GaAl3As2Sb2 (P3m1), Hg substituting for Ga, 1 in 4 by DFT-r2SCAN -> calculated largest energy gap near the Fermi level 0.241 eV, calculated ε(lowest unoccupied) − ε(highest occupied) 0.000 eV